First-principles data

- LaLiTe$_2$ (P3m1): GGA-PBE net magnetic moment 0.00 μB per atom
- Zr2RhIrSn2 (P-4m2): r²SCAN net magnetic moment 0.00 μB per atom